{"compound": "MoSi2", "space_group": "I4/mmm", "system": "cleavage through a sheet of Ir on Mo sites in the (001) plane, C11b structure, 2.44 Ir per nm² or 1 per 4 primitive cells of the plane, neutral cell, cut between atomic planes 1.33 Å apart, with Si outermost on both sides", "method": "r2SCAN+rVV10 on r2SCAN geometries", "remark": "not checked against measurements", "relaxed ΔW_sep per Ir atom (bulk-to-surface E_seg, negative if embrittling) [eV]": -1.49, "relaxed (W_sep − W_sep,pure)/W_sep,pure [%]": -10.7, "Griffith work of fracture after relaxation (both fracture surfaces together) [J/m^2]": 4.89}